Simulation summary

* TiNb2MoSi8 (C222), Ga substituting for Si (next to 1 Mo, 3 Nb, 9 Si and 1 Ti), 1 in 16: r2SCAN density of states within about 0.4 eV of the Fermi level 0.349 states/eV per atom
* Pt₅TlSi (#123), Pb_Tl defect, 1 in every 4, with +2.25% equibiaxial strain parallel to (001) in the ordered crystal's frame: LDA (remark: doubtful) density of states within about 0.4 eV of the Fermi level 0.402 states/eV per atom
* TaW₂Mo₂C₅ (#156): PBE density of states within about 0.4 eV of the Fermi level 0.296 states/eV per atom
* MnP-type NiGe: LDA (VWN) density of states within about 0.4 eV of the Fermi level 0.340 states/eV per atom
* Pd₂Si (#139), Cd_Pd defect, +1.5% biaxial strain in the (001) plane, 1/16 doping: MS2 density of states within about 0.4 eV of the Fermi level 0.471 states/eV per atom
* Ag₃Cu₃Sn₂ (#25), Au_Ag defect (site 1 of 2), with 16.7% gold: PBEsol density of states within about 0.4 eV of the Fermi level 0.278 states/eV per atom
* Ba₃HfPb₂O₉ (#123): SCAN (remark: doubtful: the average over energy may be far from the value at the Fermi level itself, and can even change the other way) density of states within about 0.4 eV of the Fermi level 0.224 states/eV per atom
* L21 CrFe₂Al, Cr_Fe× defect, calculated in a cell of 32 atoms: PBEsol (remark: doubtful) density of states within about 0.4 eV of the Fermi level 0.952 states/eV per atom
* WTaS₄ (#187), Sb_S defect (next to 3 W), 1 of 16 replaced: PBE+D3(BJ) (remark: doubtful) density of states within about 0.4 eV of the Fermi level 0.473 states/eV per atom
* Heusler TiAlRu2 (Fm-3m), neutral Al vacancy, 32-atom cell: PBEsol (remark: doubtful) density of states within about 0.4 eV of the Fermi level 0.830 states/eV per atom
* CaZn₂Sb₂ (#164), Cu_Zn defect, 1 of 12 replaced: r2SCAN density of states within about 0.4 eV of the Fermi level 0.111 states/eV per atom
* Ti₂W₃CN₄ (#156), W_Ti× defect (site 1 of 2), calculated in a cell of 40 atoms: optB88-vdW density of states within about 0.4 eV of the Fermi level 0.319 states/eV per atom
* Hf₄NbC₃N₂ (#44): rSCAN density of states within about 0.4 eV of the Fermi level 0.247 states/eV per atom
* Mo₃Ag (#10), Ag_Mo× defect (14-fold site), calculated in a cell of 24 atoms: LDA density of states within about 0.4 eV of the Fermi level 0.755 states/eV per atom
* ordered PtGe₀.₃₇₅Si₀.₆₂₅ (#8): PBEsol density of states within about 0.4 eV of the Fermi level 0.253 states/eV per atom
* Mo₂CuAl₅ (#123), v_Cu× defect, calculated in a cell of 32 atoms: PBE density of states within about 0.4 eV of the Fermi level 0.220 states/eV per atom
* MoReS₃Se (#156): optB88-vdW (remark: doubtful: the cell's symmetry or starting geometry may have kept it from a lower structure) density of states within about 0.4 eV of the Fermi level 0.386 states/eV per atom
* vacancy-ordered double perovskite Rb2WCl6 (Fm-3m), neutral Cl vacancy, 36-atom cell: r2SCAN+SOC (remark: doubtful: the average over energy may be far from the value at the Fermi level itself, and can even change the other way) density of states within about 0.4 eV of the Fermi level 0.702 states/eV per atom
* CoCdAs (#129), v_As× defect, calculated in a cell of 24 atoms: PBEsol density of states within about 0.4 eV of the Fermi level 0.708 states/eV per atom, spin polarisation near the Fermi level -1.23 %, net spin moment of the cell 4.518 μB, largest spin moment on one atom 0.634 μB
* HfZrTi4N6 (C2/m), neutral Ti vacancy (site 1 of 2), 24-atom cell: r2SCAN+SOC density of states within about 0.4 eV of the Fermi level 0.335 states/eV per atom
* Ni₁₂Al₂BiSb (#42): r2SCAN density of states within about 0.4 eV of the Fermi level 0.778 states/eV per atom
* TiMoS₄ (#187): r2SCAN+rVV10 (remark: doubtful) density of states within about 0.4 eV of the Fermi level 0.170 states/eV per atom
* TiMo₃S₈ (#187): r2SCAN density of states within about 0.4 eV of the Fermi level 0.128 states/eV per atom
* WN (#194): PBEsol density of states within about 0.4 eV of the Fermi level 0.331 states/eV per atom